PBEsol at r2SCAN's lattice gives Fe on the Ga site paired with Li on the Ga site in hexagonal gallium(III) nitride (charge -2, Cs symmetry, local vibrational mode: the 3rd highest of 9, mainly a stretch of N-Li, in a phonon gap) (remark: its lab check passed, but had no case like this) a harmonic wavenumber ν̃ of 510 cm-1. DFT-PBEsol gives Bi at the Σ7 symmetric tilt grain boundary of bcc Mo with boundary plane (321) and tilt axis [-111] (one solute atom per 0.93 nm²) (remark: only its sign in r2SCAN was checked against measurements) a Δ(2γ_int) per solute atom in the Rice-Wang model, solute at its most stable site on either fracture surface (negative = embrittling) of -2.84 eV.